Calculated properties

free-standing (011)-oriented film of polar orthorhombic HfO2 (Pmn21, 2 cation layers thick), 3.4 × 5.1 × 3.8 Å cell setting, bare surfaces identified by the as-cleaved polarization direction | r2SCAN+rVV10 (remark: not checked against measurements; the film left that phase as it relaxed, and what it became depends on the search) | eff. coordination no., cation layer 1 from the positive-polarization side 5.8 | eff. coordination no., cation layer 2 from the positive-polarization side 5.8
freestanding anatase (I41/amd) TiO2 (112) slab with 6 cation layers, double-sided HCl adsorption, 1 per side per 29 Å² cell | r2SCAN+rVV10 (remark: not checked against measurements) | effective coordination number (ECN) in cation layer 1 from the surface, top and bottom averaged 4.9 | effective coordination number (ECN) in cation layer 2 from the surface, top and bottom averaged 5.9 | effective coordination number (ECN) in cation layer 3 from the surface, top and bottom averaged 6.0
isolated slab of 5 cation layers cleaved from bulk Fm-3m fluorite CeO2 parallel to (111), double-sided NH3 adsorption, 1 per side per 51 Å² cell | r2SCAN+rVV10 (remark: not checked against measurements) | effective coordination number (ECN) in cation layer 1 from the surface, top and bottom averaged 7.2 | effective coordination number (ECN) in cation layer 2 from the surface, top and bottom averaged 8.0 | effective coordination number (ECN) in cation layer 3 from the surface, top and bottom averaged 8.0
freestanding (111)-oriented monoclinic ZrO2 (P21/c) thin film with a thickness of 4 cation layers, zero adsorbate coverage | r2SCAN+rVV10 (remark: not checked against measurements) | effective coordination number (ECN) in cation layer 1 from the surface, top and bottom averaged 5.5 | effective coordination number (ECN) in cation layer 2 from the surface, top and bottom averaged 6.7